Calculated properties

O vacancy near the interface in HfO2/SiO2/Si(110), in amorphous HfO2, 3.5 Å from the first SiO2/HfO2 interface (interface 2), site coordinated by 3 Hf / HISS (remark: one site in one model; one charge is only metastable; the glass itself may hold the carrier; the defect moves or rebonds away from this site; a lower structure may be missing; the same calculation in HSE06 missed its lab check) / ε(+2/+1) − E_VBM, Si: 1.59 eV
extra hydrogen atom in an interstitial position near the (001) Si/SiO2 boundary (atomistic model 2), 0.4 Å into the Si from interface 2, bonded to 2 Si at charge +1, bonded to 1 Si at charge -1 / hybrid DFT (HSE06) (remark: one site in one model; its depth differs with its charge; this method missed its lab check) / ε(+1/-1) − E_VBM, Si: 0.86 eV / trap level depth Ec − Et for the +1/-1 transition, relative to Ec of silicon: 0.27 eV / (+1/-1) charge transition level above the a-SiO2 VBM: 4.59 eV / thermodynamic transition level (+1/-1), energy below the conduction band minimum of amorphous SiO2: 2.88 eV
a Si vacancy near the interface of Si3N4 on Si(001), 3.8 Å into the Si from interface 1 / DFT (r2SCAN) (remark: one site in one model; the defect moves or rebonds away from this site; includes a wider rearrangement of the stack; the carrier is trapped on other atoms nearby; the same calculation in HSE06 missed its lab check) / ε(0/-1) − E_VBM, Si: 0.37 eV / ε(-1/-2) − E_VBM, Si: 0.73 eV
Si dangling bond (backed by two Si and one O) with P in place of the Si near the interface of Al2O3 on Si(001), depth 0.6 Å in the Si, upper (001) face against Al2O3, interface 1 / TASK (remark: one site in one model; one charge is only metastable; the same calculation in HSE06 missed its lab check) / ε(+1/0) − E_VBM, Si: -0.42 eV / ε(0/-1) − E_VBM, Si: -0.15 eV
Si4O5N2/Si(001), Si dangling bond (backed by three Si, a centre of the Pb family) with added S near the interface, 0.9 Å from interface 1 on the Si side / HISS (remark: one site in one model; a metastable level in HSE06; a lower structure may be missing; the passivant also bonds to other atoms; a nearby site is lower; a lower state of another sort isn't counted; the same calculation in HSE06 missed its lab check) / ε(0/-1) − E_VBM, Si: 0.51 eV
Si dangling bond back-bonded to three Si atoms near the HfO2/Si(001) interface, in the silicon layer, 0.7 Å away from interface 2 with HfO2, bottom (001) face / TASK (remark: one site in one model; one charge is only metastable; the same calculation in HSE06 failed its lab check) / ε(+1/0) − E_VBM, Si: -0.63 eV / ε(0/-1) − E_VBM, Si: -0.27 eV
O vacancy near the interface in Hf0.5Zr0.5O2/SiO2/Si(001), 0.9 Å into the amorphous Hf0.5Zr0.5O2 from interface 3, the second interface of SiO2 with Hf0.5Zr0.5O2, at a site bonded to 1 Si + 2 Zr / hybrid DFT (HSE06) (remark: one site in one model; one charge is only metastable; the glass itself may hold the carrier; this method missed its lab check) / ε(+1/0) − E_VBM, Si: -0.32 eV / trap level depth Ec − Et for the +1/0 transition, relative to Ec of silicon: 1.44 eV / (+1/0) charge transition level above the a-Hf0.5Zr0.5O2 VBM: 2.96 eV / thermodynamic transition level (+1/0), energy below the conduction band minimum of amorphous Hf0.5Zr0.5O2: 2.35 eV / (+1/0) charge transition level above the a-SiO2 VBM: 3.54 eV / thermodynamic transition level (+1/0), energy below the conduction band minimum of amorphous SiO2: 3.93 eV
interstitial H near the interface of Si2N2O on Si(001), 4.5 Å into the amorphous Si2N2O from interface 2, bonded to 1 N at charge +1, bonded to 2 Si at charge -1 / TASK (remark: one site in one model; one charge is only metastable; the same calculation in HSE06 missed its lab check) / ε(0/-1) − E_VBM, Si: -0.64 eV